DFT-HSE06 run on monoclinic hafnium oxide (space group P2_1/c, #14), complex of a Mg substitutional on Hf and a Nb substitutional on Hf, charge -2, spin 1/2, about C1 symmetry, nucleus: Mg with 6 O at 2.05 to 2.28 Å, part of the defect, 3.78 Å from the atom with the most spin finished: quadrupole coupling eQVzz/h of ²⁵Mg = -2.61 MHz, field-gradient asymmetry η = 0.83, net spin on the atom (in its Voronoi cell) = 0.002 electrons
DD-PBE0 on HSE06 geometries run on α-quartz silica (space group P3_221, #154), complex of a Mg substitutional on Si and Li in an interstitial position, charge +1, spin 1, about C2 symmetry, nucleus: Mg with 4 O at 1.87 to 1.96 Å and 1 Li at 2.58 Å, part of the defect, 1.96 Å from the atom with the most spin (remark: the ground state is unsure) finished: quadrupole coupling eQVzz/h of ²⁵Mg = 7.66 MHz, net spin on the atom (in its Voronoi cell) = -0.002 electrons
DFT-HSE06 run on MgO (space group Fm-3m), B on Mg's site next to B on Mg's site, charge +1, spin 1/2, about C2 symmetry, nucleus: Mg with 6 O at 2.00 to 2.15 Å and 1 B at 2.43 Å, 2.43 Å from the atom with the most spin, mean of 2 alike (remark: this charge is never the stable one) finished: quadrupole coupling eQVzz/h of ²⁵Mg = -5.52 MHz, field-gradient asymmetry η = 0.06, net spin on the atom (in its Voronoi cell) = 0.002 electrons
DFT-HSE06 run on indium phosphide (InP), complex of a Mg substitutional on In and a P-on-In antisite, charge 0, spin 1/2, about C1 symmetry, nucleus: Mg with 4 P at 2.50 to 2.64 Å, part of the defect, 4.78 Å from the atom with the most spin finished: quadrupole coupling eQVzz/h of ²⁵Mg = 5.00 MHz, field-gradient asymmetry η = 0.50, net spin on the atom (in its Voronoi cell) = 0.001 electrons
r2SCAN on HSE06 geometries run on sapphire (alumina), complex of a Ga substitutional on Al and a Mg substitutional on Al, charge +2, spin 3/2, about C1 symmetry, nucleus: Mg with 6 O at 1.89 to 2.22 Å, part of the defect, 3.25 Å from the atom with the most spin finished: quadrupole coupling eQVzz/h of ²⁵Mg = 15.0 MHz, net spin on the atom (in its Voronoi cell) = -0.002 electrons
DD-PBE0 on HSE06 geometries run on cubic boron nitride (BN) (space group F-43m, #216), complex of a C substitutional on N and a Mg substitutional on B, charge -1, spin 1/2, about C3v symmetry, nucleus: Mg with 3 N at 1.83 Å and 1 C at 1.88 Å, part of the defect, 1.88 Å from the atom with the most spin finished: quadrupole coupling eQVzz/h of ²⁵Mg = 12.4 MHz, net spin on the atom (in its Voronoi cell) = 0.091 electrons
DFT-HSE06 run on monoclinic zirconia, complex of a C substitutional on O and a Mg substitutional on Zr, charge 0, spin 1, on the O site with 3 Zr at a mean 2.09 Å, about C1 symmetry, nucleus: Mg with 6 O at 2.00 to 2.34 Å and 1 C at 2.40 Å, part of the defect, 2.4 Å from the atom with the most spin (remark: the sign means little, as η is near 1) finished: quadrupole coupling eQVzz/h of ²⁵Mg = -3.81 MHz, field-gradient asymmetry η = 0.99